Calculated properties

| Compound | Space group | Case | Theory | Third-order anharmonic force in classically sampled thermal configurations as a percent of the harmonic force | 4ph percentage of the scattering rate of heat-carrying modes | Wave-like tunneling share of κ_L in percent |
|---|---|---|---|---|---|---|
| Rb2LuScS4 | P-3m1 | at 300 kelvin | r2SCAN+rVV10 | 19 | 8 | 2 |